First-principles data

| Crystal | Symmetry | System | Theory | Remark | Result |
|---|---|---|---|---|---|
| missing oxygen atom in amorphous Ga-Zn oxide with an Ga-to-Zn atomic ratio of 1:1 | - | O coordination 2 Ga + 1 Zn, mean of 15 sites, Fermi level at EC, versus ½O2 | DFT-HSE06 | a learned potential made the glass; not checked against measurements | formation energy (charge +2) 4.59 eV |
| gas-phase dissociative electron attachment e⁻ + RhCp(C2H4)(CO) → RhCp(C2H4)⁻ + CO | - | - | B2GP-PLYP-D3(BJ)//ωB97X-D3(BJ) | not checked against measurements | thermochemical threshold energy at 0 K 1.39 eV |
| ruthenium at a Σ5 coincidence-site-lattice symmetric tilt boundary in fcc Rh, (210) plane and [001] tilt axis | - | 1.24 solute atoms/nm² | DFT-PBEsol | the same calculation in r2SCAN missed its lab check | segregation energy from its most stable site in bulk Rh (negative if bound) (most stable site) -0.05 eV |
| neutral C atom interacting with a neutral Xe atom in vacuum | - | most stable electronic state found, plus sign indicates excess positive charge on the Xe side | scalar-relativistic r²SCAN | - | dipole moment (0.15 Å apart) -2.73 D; dipole moment (0.2 Å apart) -2.49 D; dipole moment (0.25 Å apart) -2.71 D; dipole moment (0.3 Å apart) -3.21 D; dipole moment (0.35 Å apart) -4.31 D; dipole moment (0.4 Å apart) 2.22 D |
| F on O's site in amorphous In-Ga oxide (In:Ga = 1:1) | - | at an O site originally bonded to Ga at 1.89 Å, Ga at 1.92 Å, In at 2.16 Å, Ga at 2.20 Å, Fermi level at the conduction band minimum, against ½F2 and ½O2 | HISS | a learned potential made the glass; not checked against measurements; one site in one model | formation energy (charge +1) -0.60 eV |
| bare W(110) | - | reaction HfI4 → HfI3* + I* at a full inhibitor layer of trimethoxy(propyl)silane (bound by Si(nPr)(OMe)3 → SiC5H13O2* + CH2O* + ½ H2; 2.0 per nm²), less one molecule per cell,, 1.48 nm² cell, gas at 10 Pa | transition-state theory on optB88-vdW//r²SCAN+rVV10 | not checked against measurements; its electronic state is in doubt; the reference layer relaxed to a lower form; with estimated vibrations | Arrhenius activation energy of the reaction from the adsorbed state (250 °C) 0.30 eV; log10 of the rate constant of the reaction from the adsorbed state in s⁻¹ (250 °C) 10.2; log10 of the reverse rate constant in s⁻¹ (250 °C) 12.5; log10 of the forward rate per site in s⁻¹, ignoring the reverse reaction (250 °C) 3.9 |
| Ni2/MoS2 monolayer, freestanding, with 1 in 16 top S atoms vacant | - | minimum-energy configuration found, non-reacted with the surface | rev-vdW-DF2 | the same calculation in r2SCAN+rVV10 missed its lab check; the program warned about an electronic state | binding energy per atom against free atoms (positive if bound) 3.85 eV |
| CO2 on O-precovered Ru(0001) (9.8 O/nm²) | - | cell cross-section 1.02 nm^2 | r²SCAN+rVV10//rev-vdW-DF2 | the same calculation in rev-vdW-DF2 missed its lab check on clean surfaces; it binds differently on the clean surface | change in adsorption energy from the clean surface (positive if weaker) 0.45 eV |
| Σ33 (714)[11-2] STGB in CsCl-type RhAl | - | - | DFT-PBEsol | not checked against measurements | grain boundary energy 1.627 J/m² |
| hydroxylated (-111) surface of monoclinic HfO2 with 2.3 terminal and 2.3 bridging OH groups per nm² | - | S atom (in ClOS; bonded to O and Cl, and to O of the surface) of reacted SOCl2 (split into ClOS (on Hf and O) and Cl (on Hf)), coverage = 0.76/nm2 | r²SCAN ΔSCF on r²SCAN+rVV10 geometries | not checked against measurements; other products may be lower; less sure, as electrons probably drifted into a level that the hole pulls down | core-level S 2p3/2 binding-energy shift (relative to S bonded to O and 2 Cl in gaseous SOCl2) -1.82 eV; final-state (screening) part of the S 2p3/2 shift (relative to S bonded to O and 2 Cl in gaseous SOCl2) -1.75 eV |
| C14 Laves phase KAg2 | - | r2SCAN-relaxed structure | DFT-r2SCAN | - | ballistic conductance per area (across the (0001) plane) 0.301 ×10¹⁵ S/m²; ballistic conductance per area (across the (10-10) plane) 0.346 ×10¹⁵ S/m²; ballistic conductance per area (across the (11-20) plane) 0.358 ×10¹⁵ S/m²; ballistic conductance per area (across the (10-11) plane) 0.384 ×10¹⁵ S/m² |
| reaction Si(CH3)(N(CH3)2)* → SiN(CH3)2* + CH3* on Mo(110) | - | - | rev-vdW-DF2 | this method missed its lab check | activation barrier from the adsorbed reactant 0.94 eV |
| amorphous In-Ga-Zn oxide (In:Ga:Zn = 2:1:1) | - | O atom (bonded to 2 In and 1 Ga; 2.73 Å from the defect) at interstitial H (charge +1; as a hydroxyl; nearest metals Ga at 2.4 Å, In at 2.5 Å, Zn at 2.6 Å, In at 2.6 Å and Zn at 3.0 Å) | DFT-r2SCAN | such values missed their lab check; a learned potential made the glass | quadrupole coupling C_Q of ¹⁷O 4.09 MHz; field-gradient asymmetry η 0.47 |
| low-density amorphous InGaZnO4 (5.24 g/cm³) | - | O atom (bonded to 3 In and 1 Zn; 2.81 Å from the defect) at an O vacancy holding one H (charge +1; as H on metal; the missing O was bonded to 2 In and 1 Zn; nearest metals In at 2.0 Å, In at 2.1 Å, Zn at 2.2 Å, Zn at 3.1 Å and Ga at 3.2 Å) | LAK on r²SCAN geometries | such values missed their lab check; a learned potential made the glass | quadrupole coupling C_Q of ¹⁷O 2.10 MHz |
| Mn-segregated Cu(001)/TiN(001) coincidence interface | - | substitutional solute on the Cu sublattice at 1.0 Å from the interfacial plane, 0.83 nm² per solute, 13:9 supercell matching, rotation 33.7°, in-plane strain in TiN of 1.5% and 1.5% | DFT-r2SCAN | not checked against measurements; an idealized interface, with no sites tried inside the TiN | segregation energy from a substitutional site in bulk Cu (negative if bound) -0.19 eV |
| alpha-quartz silicon(IV) oxide | P3221, no. 154 | Ga-on-Si substitution paired with interstitial H, charge 0, C1 symmetry, atom: the defect's H, with 1 O as neighbours | DFT-r2SCAN | - | on-site force constant (stiffest axis, with all other atoms held) 43.4 eV/Å²; on-site force constant (middle axis, with all other atoms held) 4.62 eV/Å²; on-site force constant (softest axis, with all other atoms held) 1.02 eV/Å²; harmonic zero-point energy with H less that with D 89 meV |